Simulation summary

[DFT-r2SCAN] hexagonal Ba5CaMg3 (space group P6_3/mcm): formation energy = 0.00 eV per atom